La2SeS2 in Pnma
functional: hybrid DFT (HSE06)
formation energy from the elements: -2.39 eV atom⁻¹

CsBO2 in Cmc21, orthorhombic
functional: DFT (r2SCAN)
formation energy from the elements: -2.39 eV atom⁻¹
lab value: CsBO2 (R-3c): formation enthalpy = -972 kJ/mol (298 K)

Mn3(NH3)S3 in P21/m, monoclinic
functional: r2SCAN+rVV10
formation energy from the elements: -0.77 eV atom⁻¹

LaRhSn2 in Cmcm, orthorhombic
functional: DFT-PBE
formation energy from the elements: -0.76 eV atom⁻¹